At the rev-vdW-DF2 level, the elementary step CH3CH2CH2C* → CH3CH2CHC* + H* at the Al/Ir-terminated (110) surface of IrAl shows a d(C–H) at the transition state for the bond being cleaved of 1.47 Å, a magnitude of the imaginary frequency at the transition state in the rigid-slab approximation of 536 cm^-1, a net Bader charge of the adsorbate at the transition state of -0.82 e and a zero-point energy contribution to the forward activation barrier of -0.13 eV. According to PBEsol ΔSCF on HSE06 geometries, an O atom (bonded to 2 Al at 1.70 to 1.77 Å with an angle of 133°; 2.2 Å from the defect's centre; 2.2 Å into the amorphous Al2O3 from the interface) at an O vacancy (charge 0; 0.4 Å into the amorphous Al2O3 from the interface) in a stack of all-amorphous Al2O3-on-InGaZnO4 stack (remark: atoms' shifts narrowly missed their lab check; one small model of the interface; includes a wider rearrangement of the stack; the band offset between the layers probably has the wrong sign; not converged with the cell's size) has an O 1s chemical shift from the average binding energy in the bulk-like region of the amorphous InGaZnO4 in the absence of the defect of -0.39 eV and an initial-state term of the O 1s XPS chemical shift, measured from the mean peak position within the amorphous InGaZnO4 layer of the model without the defect of -1.27 eV. According to HSE, a silver substitutional in diamond cubic silicon (charge -1, spin 1, about C3v symmetry, nucleus: Si with 3 Si at 2.32 Å and 1 Ag at 2.41 Å, 2.41 Å from the atom with the most spin) (remark: the ground state is unsure) has a Voronoi spin population of the atom of 0.013 electrons, a Ns↑ − Ns↓ in the atom's PAW sphere of -0.003 electrons, a local p-channel spin population (PAW-sphere projection) of -0.002 electrons and a d-orbital spin population in the atom's PAW sphere of 0.005 electrons. At the r2SCAN+rVV10 level, an isolated W adatom on Cu(111) under 3% biaxial tensile strain (remark: not checked against measurements) shows a minimum activation energy for surface diffusion by hopping of 0.018 eV.